Simulation summary

Q: What does r²SCAN+rVV10 give for BaTiO3(11-20) (R3m) with a Ti5Se4(100) (I4/m) overlayer (remark: this method failed a lab check: work of separation)?
A: The work of separation is 0.601 J/m^2.

Q: What does r²SCAN+rVV10 give for SrTe(100) (Fm-3m) with a TmIn3(100) (Pm-3m) overlayer (remark: this method failed a lab check: work of separation)?
A: The work of separation is 1.11 J/m^2.

Task: estimate the r²SCAN+rVV10 result for TaN(100) (Fm-3m) with a MoSi2(001) (I4/mmm) overlayer.
Answer: work of separation 3.29 J/m^2, minimum atom–atom distance between film and substrate 1.80 Å and Φ(MoSi2) − Φ(TaN) 1.50 eV

Task: estimate the r²SCAN+rVV10 result for ZnO(11-20) (P6_3mc) with a HoN(100) (Fm-3m) overlayer.
Answer: work of separation 1.46 J/m^2, minimum atom–atom distance between film and substrate 2.03 Å and interfacial dipole shift -1.32 eV

Task: estimate the r²SCAN+rVV10 result for P63/mmc Mg(10-11) on P42/mnm CrO2(110).
Answer: work of separation 4.50 J/m^2, minimum atom–atom distance between film and substrate 1.97 Å and Φ(Mg) − Φ(CrO2) -2.19 eV

Q: What does r²SCAN+rVV10 give for Au(111) (Fm-3m) with an YB12(111) (Fm-3m) overlayer, fit 2?
A: The work of separation is 2.87 J/m^2, the minimum atom–atom distance between film and substrate is 2.20 Å and the Φ(YB12) − Φ(Au) is -0.390 eV.

Task: estimate the r²SCAN+rVV10 result for La2O3(0001) (P-3m1) with a Sc2O2S(0001) (P6_3/mmc) overlayer.
Answer: work of separation 0.719 J/m^2, minimum atom–atom distance between film and substrate 2.10 Å and interfacial dipole shift 0.955 eV

Task: estimate the r²SCAN+rVV10 result for P63mc BeO(11-20) on R-3m Cs2O(0001).
Answer: work of separation 0.230 J/m^2, minimum atom–atom distance between film and substrate 3.33 Å and interfacial dipole shift 0.288 eV

Task: estimate the r²SCAN+rVV10 result for CaCrO4(100) (I4_1/amd) with a Xe(111) (Fm-3m) overlayer.
Answer: work of separation 0.190 J/m^2, minimum atom–atom distance between film and substrate 3.42 Å and interfacial dipole shift -0.146 eV

Q: What does r²SCAN+rVV10 give for HfO2(001) (P4_2/nmc) with a BaO(100) (Fm-3m) overlayer?
A: The work of separation is 0.924 J/m^2, the minimum atom–atom distance between film and substrate is 1.94 Å and the interfacial dipole shift is -2.16 eV.

Task: estimate the r²SCAN+rVV10 result for HfSe3(001) (P2_1/m) with a BaSiO3(001) (P2_12_12_1) overlayer.
Answer: work of separation 0.314 J/m^2, minimum atom–atom distance between film and substrate 3.00 Å and interfacial dipole shift -0.324 eV

Q: What does r²SCAN+rVV10 give for NbRh3(100) (Pm-3m) with a FePd(001) (P4/mmm) overlayer?
A: The work of separation is 5.67 J/m^2, the minimum atom–atom distance between film and substrate is 2.59 Å and the Φ(FePd) − Φ(NbRh3) is -0.177 eV.